Simulation summary

[DFT (r2SCAN)] Ca2NiPt3 in R-3m (remark: without LO-TO splitting): maximum zone-center phonon frequency (no LO-TO splitting) = 246 cm-1
[DFT (PBEsol)] tetragonal BaEu3Zn2 in P4mm: average volume per atom = 31 Å3/atom
[HISS] Na2Ga2TeSe3 in C2: compression modulus = 31 GPa
[MVS] hexagonal GePdZr in P63mc: average DOS within approximately ±0.2 eV of the Fermi level = 0.271 states/eV per atom
[DFT (r2SCAN)] monoclinic AlNb4 in C2/m: average DOS within approximately ±0.2 eV of the Fermi level = 1.004 states/eV per atom
[DFT (PBEsol)] AgCu6Si in P-6m2: bulk resistivity at room temperature = 8 uOhm cm
[hybrid DFT (HSE06)] Cs2CaICl3 in Immm: CBM effective mass = 0.44 m0
[HSE06+D3] 2H-S2Sn in P-3m1, +1.6% isotropic strain within the (10-10) plane: theoretical bandgap energy = 2.4 eV [experiment: unstrained S2Sn (2H, P-3m1): band gap 2.2 eV (indirect)]
[optB88-vdW] monoclinic Br3HgLi in C2/m: lowest zone-center optical phonon frequency (negative if imaginary) = 13.45 cm-1
[r2SCAN+D3(BJ)] tetragonal AsBr2Cl4Cs2Na in I4/mmm: theoretical bandgap energy = 3.1 eV
[DFT (r2SCAN)] monoclinic O6SSb2 in C2/c, -2.25% isotropic strain within the (010) plane: εs = 13
[hybrid DFT (HSE06)] trigonal CGaHfTa in P-3m1: compression modulus = 179 GPa